Calculated properties

Q: What does DFT-r2SCAN give for a Zn atom (bonded to 4 O; 3.10 Å from the defect) at interstitial H (charge -1; as a hydroxyl; nearest metals Zn at 2.2 Å, Zn at 2.4 Å, In at 2.8 Å, Ga at 2.9 Å and Zn at 3.1 Å) in amorphous InGaZnO4 (remark: such values missed their lab check; a learned potential made the glass; metals trap two of the electrons, and in HSE06 such forms are almost never as stable as charge +1; includes a lasting rearrangement of the glass)?
A: The zinc-67 quadrupolar coupling C_Q is 20.7 MHz and the electric-field-gradient (EFG) asymmetry η is 0.29.